First-principles data

Formula & Case & Theory & Remark & Photon energy at which the O K-edge absorption cross section first reaches 0.25 Mb [eV] & O K-edge absorption centroid position in the 528–548 eV window [eV] & X-ray energy at which the O K-edge absorption has its only peak [eV] \\
\hline
InGaZnO4 (amorphous, quench rate = 270 K/ps) & mean spectrum of 8 random O atoms, defect-free, quenched sample 3, 1 eV broadening, energy scale calibrated to ZnO's measured peak & r²SCAN with a full core hole & such values missed their lab check; a learned potential made the glass & 531.77 & 538.42 & 534.2 \\